Calculated properties

formula  system  method  remark  bulk-to-segregation-site energy difference for the solute, substitutional in bulk RuAl as reference (negative = exothermic segregation) [eV]
substitutional Co at the Al site of the Σ5 (310)[001] symmetric tilt grain boundary in CsCl-type RuAl  solute replacing Al at 0.9 Å from the GB plane, coverage of 1 atom per 0.84 nm²  DFT-r2SCAN  not checked against measurements  -0.06